First-principles data

[r2SCAN] As1 Li1 Sb1 Y1 (space group P4/nmm): theoretical density = 5.54 g cm⁻³, decomposition energy (negative if stable) = 127 meV per atom, cohesion energy = 3.81 eV per atom, electronic density of states at the Fermi level N(EF) = 0.07 per eV per atom
[r2SCAN] CaHgCl4 (space group P21/c): ΔEf = -1.74 eV per atom
[r2SCAN] Al1 C2 Lu2 Ta1 (space group P6₃/mmc): volume per atom = 16.0 Å3/atom
[PBEsol] As1 C1 Ta2 (space group P6₃/mmc): intrinsic resistivity at 300 K = 15.4 μΩ·cm
[r2SCAN] Lu3AlO6 (space group R-3): ΔEf = -3.71 eV per atom
[r2SCAN] Cu1 Li1 Sn4 Te5 (space group I4̄): ΔEf = -0.30 eV per atom
[r2SCAN] Y2ScZrSb2 (space group P-4m2): maximum local moment m_max = 0.74 μB, saturation magnetic polarisation Js = 0.00 T, Fermi-level spin polarization magnitude = 0.0 %, E(lowest non-FM order) − E(FM) = -14 meV per magnetic atom
[PBEsol] Au1 Cs1 Zn2 (space group R3̄m): minimum eigenvalue of the electron-phonon resistivity tensor ρe-ph at 300 K = 16.48 μΩ·cm, ratio of the resistivity along the least conductive direction to that along the most conductive = 12.02, electron-phonon resistivity at 77 K in the Ziman approximation = 5.39 μΩ·cm, phonon-limited (1/ρ)(dρ/dT) at T = 300 K = 0.34 % per K, Drude relaxation time at 300 K = 8.8 fs, DFT-PBEsol intraband plasma frequency = 4.84 eV
[HSE06] Y₂O₂(CN₂) (yttrium oxycyanamide) (space group P3̄m1): calculated smallest direct gap = 5.22 eV
[r2SCAN] Na3 O3 Sb1 (space group I4̄3m): effective mass of electrons = 6.20 m0
[r²SCAN, from the optical spectrum] Heusler LiAg2In (space group Fm-3m): Drude plasma frequency = 8.33 eV
[PBE linear response, Monte Carlo] Au1 Co3 N1 (space group Pm3̄m), transition: Curie: TC (linear response) = 643 K
[r²SCAN+rVV10] C2 La1 N4 Rb1 (space group R3̄m): net magnetic moment μ = 0.00 μB/atom
[r2SCAN] N3 Na1 Te1 Zn1 (space group Aem2): ΔEf = 0.52 eV per atom
[r2SCAN] F6 I2 W1 (space group Fmm2): optical transmission window width above the lowest-energy plasmon = 1.33 eV, hyperbolic window width ΔE = 1.54 eV, chroma = 9, CIELAB lightness = 51, a* = -9, yellowness (b*) = 3
[r2SCAN] Mo1 O5 Sr2 (space group P4mm): net magnetic moment μ = 0.00 μB/atom